HgCsIBr$_2$ in No. 123 was studied in PET-OMAD-S (machine-learned potential), where its energy of formation equals -1.1 eV/atom.